DFT results

When CdZnSe2 [I-42d] is calculated with r²SCAN+rVV10 and r²SCAN (remark: signs depend on the cell's orientation), the piezoelectric charge coefficient d14 is 5.3 pC/N and the piezoelectric charge coefficient d36 is 5.4 pC/N.

We ran r²SCAN+rVV10 and r²SCAN on zinc-blende MgTe (remark: signs depend on the cell's orientation) and found that its piezoelectric charge coefficient d14 is 7.8 pC/N.

When AgScP2O7 [C2] is calculated with r2SCAN (remark: signs depend on the cell's orientation), the piezoelectric charge coefficient d34 is 4.6 pC/N and the piezoelectric charge coefficient d36 is -10.5 pC/N.

When Zn3ScAlO6 [R3m] is calculated with r2SCAN (remark: signs depend on the cell's orientation), the piezoelectric charge coefficient d15 is -3.0 pC/N, the piezoelectric charge coefficient d22 is 0.9 pC/N, the piezoelectric charge coefficient d31 is -0.8 pC/N and the piezoelectric charge coefficient d33 is 1.7 pC/N.

We ran r2SCAN on PtSi3P2 [P1] (remark: signs depend on the cell's orientation) and found that its piezoelectric charge coefficient d31 is -0.3 pC/N, its piezoelectric charge coefficient d32 is -0.3 pC/N, its piezoelectric charge coefficient d33 is 0.6 pC/N, its piezoelectric charge coefficient d34 is -2.0 pC/N, its piezoelectric charge coefficient d35 is 0.4 pC/N and its piezoelectric charge coefficient d36 is -0.1 pC/N.

We ran r2SCAN on Ba2MoO3F4 [Cc] (remark: signs depend on the cell's orientation) and found that its piezoelectric charge coefficient d31 is -3.3 pC/N, its piezoelectric charge coefficient d32 is -4.1 pC/N, its piezoelectric charge coefficient d33 is 10.7 pC/N and its piezoelectric charge coefficient d35 is -21.2 pC/N.

We ran r²SCAN+U and HSE06 on Y2MnO4(AsO4) [I-4m2] (remark: signs depend on the cell's orientation) and found that its piezoelectric charge coefficient d15 is -1.4 pC/N and its piezoelectric charge coefficient d31 is 2.6 pC/N.

We ran r2SCAN on alpha-quartz-type GaAsO4 [P3121] (remark: signs depend on the cell's orientation) and found that its piezoelectric charge coefficient d11 is 7.4 pC/N and its piezoelectric charge coefficient d14 is 6.0 pC/N.

When Ca3Ru2O7 [Cmc21] is calculated with PBEsol+U (remark: signs depend on the cell's orientation), the piezoelectric charge coefficient d34 is 0.4 pC/N and the piezoelectric charge coefficient d36 is 0.3 pC/N.

When CsCrF4 [P-62m] is calculated with r²SCAN+U and HSE06 (remark: signs depend on the cell's orientation), the piezoelectric charge coefficient d11 is -0.1 pC/N.

When monoclinic Cu2SiS3 [Cc] is calculated with r2SCAN (remark: signs depend on the cell's orientation), the piezoelectric charge coefficient d11 is 1.2 pC/N, the piezoelectric charge coefficient d12 is -0.6 pC/N, the piezoelectric charge coefficient d13 is -0.4 pC/N, the piezoelectric charge coefficient d15 is 0.8 pC/N, the piezoelectric charge coefficient d24 is 1.1 pC/N and the piezoelectric charge coefficient d26 is -1.5 pC/N.

When BaSr3Si2 [Pmc21] is calculated with r2SCAN (remark: signs depend on the cell's orientation), the piezoelectric charge coefficient d15 is 11.4 pC/N, the piezoelectric charge coefficient d24 is -4.2 pC/N, the piezoelectric charge coefficient d31 is 1.7 pC/N, the piezoelectric charge coefficient d32 is -7.3 pC/N and the piezoelectric charge coefficient d33 is 7.7 pC/N.

When LiNbO3-type ZnTiO3 is calculated with r2SCAN (remark: signs depend on the cell's orientation), the piezoelectric charge coefficient d15 is 30.7 pC/N, the piezoelectric charge coefficient d22 is 11.6 pC/N, the piezoelectric charge coefficient d31 is -1.1 pC/N and the piezoelectric charge coefficient d33 is 11.0 pC/N.

When MgCrP2O7 [C2] is calculated with r²SCAN+U and HSE06 (remark: signs depend on the cell's orientation), the piezoelectric charge coefficient d14 is -12.4 pC/N, the piezoelectric charge coefficient d16 is 8.4 pC/N, the piezoelectric charge coefficient d21 is -0.7 pC/N, the piezoelectric charge coefficient d22 is 0.2 pC/N, the piezoelectric charge coefficient d23 is -0.1 pC/N and the piezoelectric charge coefficient d25 is 1.1 pC/N.

When Ca4AsNSe [I4mm] is calculated with r2SCAN (remark: signs depend on the cell's orientation), the piezoelectric charge coefficient d15 is -7.8 pC/N, the piezoelectric charge coefficient d31 is 4.2 pC/N and the piezoelectric charge coefficient d33 is -9.1 pC/N.

When HgSO4 [Pmn21] is calculated with r2SCAN (remark: signs depend on the cell's orientation), the piezoelectric charge coefficient d15 is -29.4 pC/N, the piezoelectric charge coefficient d24 is -3.8 pC/N, the piezoelectric charge coefficient d31 is -7.0 pC/N, the piezoelectric charge coefficient d32 is -0.3 pC/N and the piezoelectric charge coefficient d33 is 10.2 pC/N.